At the PET-OMAD-S (machine-learned potential) level, tetragonal ordered In0.5Al0.5Zn (space group P4/mmm) shows a ΔEf of 0.09 eV/atom.
At the r2SCAN meta-GGA level, orthorhombic In3Ga2AlAs6 (indium gallium aluminum arsenide) (space group Pmm2) shows a ΔEf of -0.43 eV/atom.
According to DFT (PBEsol), K2TiTeO6 (space group Fm-3m) has a ΔEf of -2.00 eV/atom.
According to vdW-DF3-opt2, tetragonal Cs2Cd2F4BrCl (space group I4mm) has a ΔEf of -2.16 eV/atom.
According to DFT-LDA, ZnCdN4F4 (space group C2/m) (remark: doubtful: it includes the strain energy of another functional's geometry) has a ΔEf of -1.41 eV/atom.
At the DFT (PBEsol) level, Sn3Si2 (space group I41/amd) shows a ΔEf of 0.14 eV/atom.
At the BLYP level, rhombohedral ordered Cs1.5Na1.5P (space group R-3m) shows a ΔEf of -0.35 eV/atom.
At the DFT (PBEsol) level, orthorhombic La-Y-Co compound LaYCo (space group Immm) shows a ΔEf of -0.12 eV/atom.
According to r2SCAN+SOC, trigonal TaNb3C2P2 (space group P3m1) (remark: doubtful: it includes the strain energy of another functional's geometry) has a ΔEf of -0.90 eV/atom.
At the r2SCAN+rVV10 level, tetragonal ordered Ga0.5Al0.5Bi (space group I-42d) shows a ΔEf of 0.02 eV/atom.
According to BEEF-vdW, orthorhombic Nb-Ir-Zn compound NbIrZn (space group Cmcm) has a ΔEf of -0.39 eV/atom.
According to DFT (PBEsol), rhombohedral AuAlTe2 (gold aluminum telluride) (space group R-3m) has a ΔEf of -0.14 eV/atom.
At the r2SCAN+rVV10 level, rhombohedral Be2Zn3Se4Te (space group R3m) (remark: doubtful: it includes the strain energy of another functional's geometry) shows a ΔEf of -0.75 eV/atom.
According to r2SCAN+SOC, monoclinic K3NaN4Cl2 (space group Cm) (remark: doubtful: it includes the strain energy of another functional's geometry) has a ΔEf of -0.94 eV/atom.
At the PET-OMat-S+D3(BJ) (machine-learned potential) level, tetragonal Al3BN2P2 (space group P-4m2) shows a ΔEf of -0.81 eV/atom.
According to r2SCAN+D3(BJ), monoclinic Sc4Ga7Si (scandium gallium silicide) (space group Cm) has a ΔEf of -0.48 eV/atom.
At the DFT (PBEsol) level, orthorhombic Ti5Ge (titanium germanide) (space group Cmmm) shows a ΔEf of -0.29 eV/atom.
According to MS-B86bl, Ti3VC2N2 (space group R-3m) (remark: doubtful: it includes the strain energy of another functional's geometry) has a ΔEf of -1.10 eV/atom.
At the HSE06 hybrid DFT level, tetragonal ordered Ba2Sb0.5As0.5 (space group P4/mmm) shows a ΔEf of -1.01 eV/atom.
At the DFT-LDA level, tetragonal BaAg2Cl8 (barium silver chloride) (space group I422) (remark: doubtful: it includes the strain energy of another functional's geometry) shows a ΔEf of -1.03 eV/atom.
At the r2SCAN meta-GGA level, orthorhombic Li4Br2IClF4 (space group Amm2) shows a ΔEf of -1.97 eV/atom.
At the HSE06 hybrid DFT level, monoclinic Sc2Cu2S2TeSe (space group Cm) shows a ΔEf of -1.32 eV/atom.
According to PET-MAD-S 1.6 (machine-learned potential), monoclinic Fr2Na3Br2Cl3 (space group Cm) has a ΔEf of -2.01 eV/atom.
According to PET-MAD-S 1.6 (machine-learned potential), tetragonal Lu-Sc-In compound LuSc3In4 (space group I4/mmm) has a ΔEf of -0.53 eV/atom.
At the DFT-LDA level, tetragonal MgBeSi2As4 (space group I-4) shows a ΔEf of -0.21 eV/atom.
At the rVV10 level, Sn2Ge3SeTe4 (space group R3m) shows a ΔEf of -0.23 eV/atom.
At the HSE06+D3(BJ) level, trigonal TiMoS2Te2 (space group P3m1) shows a ΔEf of -0.85 eV/atom.
At the optB86b-vdW level, tetragonal Cu2As (copper arsenide) (space group P4/nmm) shows a ΔEf of 0.02 eV/atom.
According to DFT-LDA, orthorhombic W-Mn compound W3Mn (space group Cmmm) (remark: doubtful: it includes the strain energy of another functional's geometry) has a ΔEf of 0.14 eV/atom.
According to PBEsol+D3, tetragonal Ca-Mg-Au-Al compound CaMgAu2Al (space group I-4m2) has a ΔEf of -0.65 eV/atom.
According to MACE-MPA-0 (machine-learned potential), tetragonal Zn-Zr-Sn compound ZnZr2Sn (space group I4/mmm) has a ΔEf of -0.40 eV/atom.
At the DFT (PBEsol) level, Ag3AuSn2 (space group P-3m1) shows a ΔEf of 0.03 eV/atom.